| Formula | Case | Method | Remark | Result |
|---|---|---|---|---|
| amorphous In-Zn oxide (In:Zn = 1:2) | Zn atom (bonded to 4 O at 1.95 to 2.06 Å), defect-free, quenched sample 7 | LAK on r2SCAN geometries | such values missed their lab check; a learned potential made the glass | quadrupole coupling C_Q of ⁶⁷Zn 18.2 MHz |
| amorphous Ga-Zn oxide (Ga:Zn = 1:2) | Zn atom (bonded to 4 O; 3.38 Å from the defect) at interstitial H (charge -1; as H on metal; nearest metals Zn at 1.7 Å, Ga at 1.7 Å, Ga at 2.7 Å, Zn at 2.8 Å and Zn at 3.1 Å) | LAK on r2SCAN geometries | such values missed their lab check; a learned potential made the glass; usually not the lowest form at this charge; the sign means little, as η is near 1 | quadrupole coupling C_Q of ⁶⁷Zn -14.6 MHz |
| In-Zn-O in the amorphous phase (In:Zn at. ratio 1:5) | Zn atom (bonded to 4 O at 1.92 to 2.11 Å), melt-quench model no. 5, without defects | r2SCAN with semicore states | such values missed their lab check; a learned potential made the glass | quadrupole coupling C_Q of ⁶⁷Zn -24.9 MHz |
| amorphous In-Ga-Zn-O (In:Ga:Zn = 2:1:3) | Zn atom (bonded to 4 O; to 5 O without the defect; 2.45 Å from the defect) at an O vacancy holding two H (charge +2; as one H on metal and a hydroxyl; the missing O was bonded to 3 In and 1 Zn; nearest metals In at 2.1 Å, In at 2.1 Å, Zn at 2.5 Å, In at 2.6 Å and Zn at 3.2 Å) | LAK on r2SCAN geometries | such values missed their lab check; a learned potential made the glass | quadrupole coupling C_Q of ⁶⁷Zn 19.4 MHz |
| Ga-Zn-O in the amorphous phase (Ga:Zn at. ratio 1:5) | Zn atom (bonded to 4 O at 1.91 to 2.08 Å), melt-quench model no. 7, without defects | LAK on r2SCAN geometries | such values missed their lab check; a learned potential made the glass | quadrupole coupling C_Q of ⁶⁷Zn -24.8 MHz |
| In-Zn-O in the amorphous phase (In:Zn at. ratio 2:1) | Zn atom (bonded to 3 O and 1 H; to 4 O without the defect; 1.75 Å from the defect) at two interstitial H from a split H2 (charge 0; as one H on metal and a hydroxyl; the metals nearest to either H are Zn at 1.6 Å, Zn at 1.7 Å, In at 2.6 Å, Zn at 2.6 Å and In at 2.6 Å) | LAK on r2SCAN geometries | such values missed their lab check; a learned potential made the glass; the sign means little, as η is near 1 | quadrupole coupling C_Q of ⁶⁷Zn -15.4 MHz |
| amorphous In-Ga-Zn oxide (In:Ga:Zn = 1:3:6) | Zn atom (with a share of the trapped electrons; neighbours O at 1.98, 2.09 and 2.12 Å; nearest metal Zn at 2.55 Å; 1.58 Å from the defect) at an O vacancy (charge 0; the missing O was bonded to 1 In, 1 Ga and 2 Zn; nearest metals Zn at 1.6 Å, Zn at 1.7 Å, In at 2.2 Å, Ga at 2.4 Å and Zn at 2.8 Å) | LAK on r2SCAN geometries | such values missed their lab check; a learned potential made the glass | quadrupole coupling C_Q of ⁶⁷Zn -19.8 MHz; field-gradient asymmetry η 0.70 |
| Ga-Zn-O in the amorphous phase (Ga:Zn at. ratio 2:1) | Zn atom (bonded to 4 O at 1.89 to 2.12 Å), melt-quench model no. 5, without defects | LAK on r2SCAN geometries | such values missed their lab check; a learned potential made the glass | quadrupole coupling C_Q of ⁶⁷Zn 25.0 MHz |
| Ga-Zn-O in the amorphous phase (Ga:Zn at. ratio 1:1) | Zn atom (bonded to 4 O at 1.85 to 2.41 Å), melt-quench model no. 8, without defects | LAK on r2SCAN geometries | such values missed their lab check; a learned potential made the glass | quadrupole coupling C_Q of ⁶⁷Zn 41.9 MHz |
| amorphous In-Ga-Zn-O (In:Ga:Zn = 2:1:2) | Zn atom (bonded to 4 O; 3.28 Å from the defect) at an O vacancy holding two H (charge +2; as one H on metal and a hydroxyl; the missing O was bonded to 2 In and 1 Zn; nearest metals In at 1.8 Å, Zn at 2.5 Å, Zn at 2.7 Å, In at 2.8 Å and Zn at 3.2 Å) | HSE06 on r2SCAN geometries | such values missed their lab check; a learned potential made the glass; the structure isn't a minimum in HSE06; includes a lasting rearrangement of the glass; the sign means little, as η is near 1 | quadrupole coupling C_Q of ⁶⁷Zn 11.3 MHz |
| amorphous In-Ga-Zn oxide (In:Ga:Zn = 1:2:1) | Zn atom (bonded to 4 O; 3.91 Å from the defect) at an O vacancy holding one H (charge +1; as H on metal; the missing O was bonded to 2 In and 1 Ga; nearest metals Ga at 1.9 Å, In at 2.3 Å, In at 2.3 Å, Zn at 3.0 Å and In at 3.7 Å) | LAK on r2SCAN geometries | such values missed their lab check; a learned potential made the glass | quadrupole coupling C_Q of ⁶⁷Zn -14.4 MHz |
| a-InGaZnO4 model prepared by cooling at 270 K/ps | Zn atom (bonded to 4 O; 2.58 Å from the defect) at interstitial H (charge +1; as a hydroxyl; nearest metals Zn at 2.6 Å, In at 2.6 Å, In at 2.7 Å, Zn at 2.9 Å and Ga at 3.2 Å) | LAK on r2SCAN geometries | such values missed their lab check; a learned potential made the glass; includes a lasting rearrangement of the glass | quadrupole coupling C_Q of ⁶⁷Zn -13.6 MHz |
| In-Zn-O in the amorphous phase (In:Zn at. ratio 1:3) | Zn atom (bonded to 4 O; 3.80 Å from the defect) at interstitial H (charge +1; as a hydroxyl; nearest metals Zn at 2.3 Å, Zn at 2.4 Å, Zn at 2.5 Å, Zn at 2.8 Å and In at 3.3 Å) | LAK on r2SCAN geometries | such values missed their lab check; a learned potential made the glass; includes a lasting rearrangement of the glass; the sign means little, as η is near 1 | quadrupole coupling C_Q of ⁶⁷Zn 24.7 MHz |
| amorphous In-Ga-Zn-O (In:Ga:Zn = 2:3:1) | Zn atom (bonded to 3 O at 1.85 to 1.96 Å), melt-quench model no. 3, without defects | LAK on r2SCAN geometries | such values missed their lab check; a learned potential made the glass | quadrupole coupling C_Q of ⁶⁷Zn 48.9 MHz |
| In-Zn-O in the amorphous phase (In:Zn at. ratio 1:1) | Zn atom (bonded to 4 O at 1.96 to 2.05 Å), melt-quench model no. 6, without defects | r2SCAN with semicore states | such values missed their lab check; a learned potential made the glass | quadrupole coupling C_Q of ⁶⁷Zn 15.2 MHz |
| amorphous In-Ga-Zn-O (In:Ga:Zn = 1:1:2) | Zn atom (bonded to 4 O; 2.86 Å from the defect) at an O vacancy holding one H (charge -1; as H on metal; the missing O was bonded to 1 In, 1 Ga and 2 Zn; nearest metals In at 1.6 Å, Ga at 1.6 Å, Zn at 2.5 Å, Ga at 2.9 Å and Zn at 2.9 Å) | r2SCAN meta-GGA | such values missed their lab check; a learned potential made the glass; metals trap two of the electrons, and in HSE06 such forms are almost never as stable as charge +1 | quadrupole coupling C_Q of ⁶⁷Zn -15.6 MHz; field-gradient asymmetry η 0.31 |
| amorphous In-Ga-Zn-O (In:Ga:Zn = 1:3:2) | Zn atom (bonded to 4 O; 3.76 Å from the defect) at an O vacancy (charge 0; the missing O was bonded to 2 Ga and 1 Zn; nearest metals Ga at 1.7 Å, Ga at 1.7 Å, Zn at 2.8 Å, Ga at 3.2 Å and Ga at 3.3 Å) | r2SCAN meta-GGA | such values missed their lab check; a learned potential made the glass | quadrupole coupling C_Q of ⁶⁷Zn -21.1 MHz; field-gradient asymmetry η 0.45 |
| amorphous In-Ga-Zn-O (In:Ga:Zn = 5:1:6) | Zn atom (bonded to 4 O; 2.70 Å from the defect) at two interstitial H from a split H2 (charge 0; as one H on metal and a hydroxyl; the metals nearest to either H are Zn at 1.7 Å, Zn at 1.8 Å, In at 2.7 Å, Zn at 2.7 Å and Zn at 2.7 Å) | HSE06 on r2SCAN geometries | such values missed their lab check; a learned potential made the glass | quadrupole coupling C_Q of ⁶⁷Zn 20.0 MHz |